{"compound": "Ga2Al2AsSb3", "space_group": "Cm", "method": "DFT-HSE06", "calculated band gap [eV]": 1.06}
{"compound": "K2BeGeCl6", "space_group": "R3", "method": "DD-r²SCANH", "calculated band gap [eV]": 7.48}